Crystal; Case; Theory; Remark; Calculated bandgap shift of the undoped host with the same number of added electrons and a uniform compensating background [eV]
Te-doped AlSb (F-43m, 6.25% of Sb sites substituted, 1.1×10²¹ cm⁻³); neutral dopants in a periodic supercell, lattice constants fixed at the undoped r2SCAN+rVV10 values, without SOC; HSE06 on r2SCAN geometries; this method missed its lab check; -0.046